Computed values

a-InGaZnO4 at a low density of 5.53 g/cm³, O atom (neighbours Ga at 1.88 Å (which has 4 O), Zn at 1.96 Å (4 O), In at 2.40 Å (6 O), In at 2.41 Å (6 O)), defect-free quenched configuration #3, spectral broadening 1 eV, measured ZnO peak used as the energy calibration standard; r2SCAN with half a core hole (remark: not checked against measurements; a learned potential made the glass); X-ray absorption cross-section σ at O K-edge peak 1 of 2: 1.06 Mb; σ_abs at O K-edge peak 2 of 2: 1.02 Mb